Simulation summary

compound	space group	system	method	remark	result
Ti$_3$In$_2$	#166	(10$\bar{1}$1)-oriented surface, 11.7-Å-thick slab	PBEsol	-	average nearest-neighbor distance 2.797 angstrom; geometric slab thickness excluding atomic radii 10.68 angstrom; smallest interatomic separation 2.736 angstrom
HgZnS$_2$	-	(11$\bar{2}$0) thin film, slab thickness of about 8 Å, indexed in the ordered cell, S atoms nearest the surface replaced with Se	PBEsol	-	average nearest-neighbor distance 2.350 angstrom; thickness t measured between outermost atomic centres 7.047 angstrom; distance from a substituted site to the nearest host atom in the film 2.387 angstrom
RuRhTe$_4$	#14	(001)-oriented surface, 12.8-Å-thick slab	r2SCAN	-	average nearest-neighbor distance 2.614 angstrom; geometric slab thickness excluding atomic radii 11.36 angstrom; smallest interatomic separation 2.515 angstrom
Ta4Pt	I4/m	(100) surface, 3.5 Å film	r2SCAN	-	average nearest-neighbor distance 2.670 angstrom; geometric slab thickness excluding atomic radii 2.376 angstrom; smallest interatomic separation 2.636 angstrom
V$_4$MnAl	#123	(110)-oriented surface, 6.3-Å-thick slab	r2SCAN	doubtful	average nearest-neighbor distance 2.542 angstrom; geometric slab thickness excluding atomic radii 4.506 angstrom; smallest interatomic separation 2.514 angstrom
MgY$_2$Se$_3$	#139	(100)-oriented surface, 7.9-Å-thick slab	r2SCAN	-	average nearest-neighbor distance 2.739 angstrom; geometric slab thickness excluding atomic radii 6.308 angstrom; smallest interatomic separation 2.591 angstrom
RbO$_2$F$_2$	#12	(100)-oriented surface, 10.0-Å-thick slab	PBEsol	-	average nearest-neighbor distance 1.795 angstrom; geometric slab thickness excluding atomic radii 7.218 angstrom; smallest interatomic separation 1.173 angstrom
Nb$_2$WRuO$_8$	#65	(010)-oriented surface, 3.4-Å-thick slab	r2SCAN	-	average nearest-neighbor distance 1.926 angstrom; geometric slab thickness excluding atomic radii 2.580 angstrom; smallest interatomic separation 1.903 angstrom
PbRuTeO$_6$	#149	(11$\bar{2}$0)-oriented surface, 7.9-Å-thick slab	PBEsol	-	average nearest-neighbor distance 1.918 angstrom; geometric slab thickness excluding atomic radii 7.753 angstrom; smallest interatomic separation 1.684 angstrom
MoVS$_4$	#8	2D slab, 1 ML	r²SCAN+D3(BJ)	-	average nearest-neighbor distance 2.358 angstrom; thickness t measured between outermost atomic centres 3.027 angstrom; a 3.172 angstrom; cell parameter along the b axis 5.515 angstrom
ScCo$_4$Sb$_2$	#136	(100)-oriented surface, 7.3-Å-thick slab	r2SCAN	-	average nearest-neighbor distance 2.402 angstrom; geometric slab thickness excluding atomic radii 7.237 angstrom; smallest interatomic separation 2.281 angstrom
Pt$_2$Cu	-	(0001) thin film, ~13 Å thick, outermost Pt replaced by Au	PBEsol	-	average nearest-neighbor distance 2.647 angstrom; thickness t measured between outermost atomic centres 11.07 angstrom; distance from a substituted site to the nearest host atom in the film 2.699 angstrom
LaAu2Ag2	I4/mmm	(100) surface, 6.0 Å film	r2SCAN	-	average nearest-neighbor distance 2.832 angstrom; geometric slab thickness excluding atomic radii 3.941 angstrom; smallest interatomic separation 2.728 angstrom
YPo	Fm-3m	(10-10) surface, 7.6 Å film	r2SCAN	-	average nearest-neighbor distance 3.098 angstrom; geometric slab thickness excluding atomic radii 6.625 angstrom; smallest interatomic separation 3.012 angstrom
InGa$_4$NAs$_4$	#8	(010)-oriented surface, 5.9-Å-thick slab	r2SCAN	-	average nearest-neighbor distance 2.249 angstrom; geometric slab thickness excluding atomic radii 4.689 angstrom; smallest interatomic separation 1.875 angstrom
In$_5$Sn$_2$	#12	(001)-oriented surface, 22.1-Å-thick slab	PBEsol	-	average nearest-neighbor distance 3.212 angstrom; geometric slab thickness excluding atomic radii 20.63 angstrom; smallest interatomic separation 3.144 angstrom